At the PBEsol ΔSCF on r²SCAN geometries level, Cu on Ga's site next to S on As's site in zinc-blende GaAs [F-43m] (charge -1, atom: S with 1 Cu at 2.35 Å and 3 Ga at 2.42 Å, part of the defect) (remark: such values missed their lab check, which had only other elements; one k-point can split like atoms by about 0.3 eV) shows a S 2p BE shift referenced to the sulfur-on-arsenic defect with charge +1 of -0.56 eV. According to r²SCAN ΔSCF on HSE06+D3(BJ) geometries, an S atom (bonded to 3 Mo at 2.37 to 2.38 Å; 2.8 Å from the defect's centre; 1.5 Å into the monolayer MoS2 from the interface) at an S vacancy with added 2 F (charge -1; spin moment 1 μB; 0.7 Å into the monolayer MoS2 from the interface) in a stack of a-SiO2/ML-MoS2 (remark: atoms' shifts narrowly missed their lab check; one small model of the interface; the mean of any spin-split line; includes a wider rearrangement of the stack; atoms move off their sites) has a S 2p core-level shift from the average line within undefected single-layer MoS2 of -0.34 eV. At the r²SCAN ΔSCF level, the C–S complex (C(Si)–S(C)) in 4H-SiC [P63mc] (4H polytype, charge 0, on the C site with 4 Si at 1.88 to 1.90 Å and the Si site with 4 C at 1.88 to 1.89 Å, atom: S with 3 Si at 2.13 to 2.14 Å and 1 C at 2.65 Å, part of the defect) (remark: such values missed their lab check, which had only other elements) shows a S 2p BE shift referenced to the sulfur-on-carbon defect with charge +2 of -1.82 eV, an initial-state contribution to the S 2p core-level shift relative to substitutional S on the C site in charge state +2 of -1.93 eV and a final-state contribution to the S 2p core-level shift relative to S on the C site in charge state +2 of 0.11 eV. At the PBEsol ΔSCF on r²SCAN geometries level, Cl on S's site next to a vacancy of S in zinc-blende ZnS [F-43m] (charge +1, atom: S with 4 Zn at 2.26 to 2.36 Å, 3.8 Å from the defect) (remark: such values missed their lab check, which had only other elements) shows a S 2p core-level shift relative to the perfect crystal of 0.41 eV. At the r²SCAN ΔSCF level, the B–S complex (B(Ga)–S(N)) in GaN (charge +1, atom: S with 1 B at 2.08 Å and 3 Ga at 2.27 to 2.28 Å, part of the defect) (remark: such values missed their lab check, which had only other elements) shows a S 2p BE shift referenced to the sulfur-on-nitrogen defect with charge +1 of -0.14 eV, an initial-state contribution to the S 2p core-level shift relative to substitutional S on the N site in charge state +1 of -0.06 eV and a final-state contribution to the S 2p core-level shift relative to S on the N site in charge state +1 of -0.08 eV. At the r²SCAN ΔSCF level, the S–Ta complex (S(O)–Ta(Hf)) in baddeleyite-type HfO2 (charge +1, on the O site with 3 Hf at 2.04 to 2.14 Å, atom: S with 1 Ta at 2.32 Å, 4 Hf at 2.40 to 3.21 Å and 8 O at 2.64 to 2.99 Å, part of the defect) (remark: such values missed their lab check, which had only other elements) shows a S 2p BE shift referenced to the sulfur-on-oxygen defect with charge 0 of 0.48 eV, an initial-state contribution to the S 2p core-level shift relative to substitutional S on the O site in charge state 0 of 0.56 eV and a final-state contribution to the S 2p core-level shift relative to S on the O site in charge state 0 of -0.08 eV. According to HSE06 ΔSCF on HSE06+D3(BJ) geometries, an S atom (bonded to 3 W at 2.36 to 2.38 Å; 3.2 Å from the defect's centre; 1.4 Å into the monolayer WS2 from the other interface) at an S vacancy (charge -1; spin moment 1 μB; 1.5 Å into the monolayer WS2 from the interface) in a stack of a-HfO2/ML-WS2 (remark: atoms' shifts narrowly missed their lab check; one small model of the interface; the mean of any spin-split line) has an EB(S 2p, with defect) − EB(S 2p, same atom without defect) of -0.57 eV. At the PBEsol ΔSCF on r²SCAN geometries level, the Cd–S complex (Cd(Ga)–S(P)) in GaP (charge 0, atom: S with 3 Ga at 2.39 Å and 1 Cd at 2.61 Å, part of the defect) (remark: such values missed their lab check, which had only other elements; one k-point can split like atoms by about 0.3 eV) shows a S 2p BE shift referenced to the sulfur-on-phosphorus defect with charge +1 of -0.51 eV. At the PBEsol ΔSCF on r²SCAN geometries level, the Nb–H complex (Nb(Mo)–H(i)) in 2H-MoS2 [P63/mmc] (2H polytype, at the measured lattice, charge 0, atom: S with 1 H at 1.36 Å, 2 Mo at 2.38 Å and 1 Nb at 2.42 Å, 1.4 Å from the defect) (remark: such values missed their lab check, which had only other elements) shows a S 2p core-level shift relative to the perfect crystal of 1.40 eV. According to r²SCAN ΔSCF, S on As's site next to Zn on Ga's site in CuAu-I ordered InGaAs2 [P-4m2] (In and Ga in alternate (001) planes (the real alloy is mostly random), charge 0, atom: S with 1 Ga at 2.45 Å, 1 Zn at 2.58 Å and 2 In at 2.62 Å, part of the defect) (remark: such values missed their lab check, which had only other elements; one k-point can split like atoms by about 0.3 eV) has a S 2p BE shift referenced to the sulfur-on-arsenic defect with charge +1 of -0.36 eV, an initial-state contribution to the S 2p core-level shift relative to substitutional S on the As site in charge state +1 of -0.42 eV and a final-state contribution to the S 2p core-level shift relative to S on the As site in charge state +1 of 0.06 eV.